{"formula": "MnVB6", "sg": "Cm", "xc": "MACE-MPA-0 (machine-learned potential)", "formation energy from the elements [eV per atom]": -0.37}
{"formula": "CuAgSe3", "sg": "C2", "xc": "PBEsol", "formation energy from the elements [eV per atom]": 0.02}
{"formula": "N", "sg": "P-1", "case": "at p = 3 GPa", "xc": "PBEsol+D3", "orientationally averaged effective hole mass (harmonic average) [m_0]": 4.276}
{"formula": "Ba3Zn6Al3SiGe2", "sg": "C2", "xc": "PBEsol", "V/N [A^3/atom]": 20.9}